{"formula": "wet-etch scission of the Si-N bond in the silicon oxynitride cluster Si(OSiH3)(NH2)2-NHSiH3 by HF plus H3PO4", "case": "associative reaction path, 1 M etchant as a preformed complex, 3 added explicit waters", "xc": "LC-ωPBE-D3(BJ)/SMD//B3LYP-D4", "remark": "this method missed its lab check", "G(INT4, adduct) − G(separated reactants) at 25 °C [kJ/mol]": -116.3, "free-energy difference at 25 °C (fifth transition state, with Si–N cleavage, minus separated reactants) [kJ/mol]": -77.2, "relative Gibbs energy of the post-reaction complex (25 °C, separated reactants as zero) [kJ/mol]": -94.8}
{"formula": "aqueous reaction of HF with SiF3–N(SiH3)2 (a molecular model of silicon nitride) to cleave the Si–N linkage", "case": "6 additional explicit water molecules, 1 M etchant, associative mechanism", "xc": "PBE0-D3(BJ)/SMD//B3LYP-D4", "remark": "this method missed its lab check", "G(INT4, adduct) − G(separated reactants) at 25 °C [kJ/mol]": -13.6, "free-energy difference at 25 °C (fifth transition state, with Si–N cleavage, minus separated reactants) [kJ/mol]": -0.7, "relative Gibbs energy of the post-reaction complex (25 °C, separated reactants as zero) [kJ/mol]": -24.5}